Calculated properties

* 4H-SiC (space group P63mc), (10-10) surface, 5.3 Å film, hydrogen-capped: HSE03 ionization energy 5.62 eV